Simulation summary

We ran HSE on a Zr–vacancy defect pair (Zr_Hf–V_O) in monoclinic hafnium oxide (on O bonded to 4 Hf at 2.20 Å on average, magnetization 1 μB per cell at charge +1 and 0 μB per cell at charge 0, not the lowest-energy form at charge +1) (remark: the host also self-traps holes; such energies were too low in their lab check) and found that its classical (Franck-Condon) emission energy for radiative hole capture at charge 0 is 2.67 eV and its vertical photoionization energy for hole emission from charge state +1 is 4.62 eV.